Simulation summary

Task: estimate the GGA-PBE result for neutral Sb_{Ru} (11-fold site) in orthorhombic Ru2PSb (Pmn21) (32-atom host supercell, chemical potentials taken from the elemental phases).
Answer: formation energy 1.97 eV

Q: What does DFT-LDA give for neutral V_{Mg} (site 1 of 2) in hexagonal SrMg2 (P63/mmc) (Mg-rich limit, 36-atom supercell)?
A: The formation energy is 0.94 eV.

Task: estimate the r²SCAN result for a neutral Ga vacancy (site 3 of 6) in Ga6P5As (Cm) (36-atom cell, from the pure elements) (remark: doubtful: it includes the strain energy of another functional's geometry).
Answer: formation energy 3.23 eV

Q: What does GGA-PBEsol give for neutral Li_{Ta} in rhombohedral Li2TaNbO6 (R3) (40-atom host supercell, chemical potentials taken from the elemental phases)?
A: The formation energy is 13.12 eV.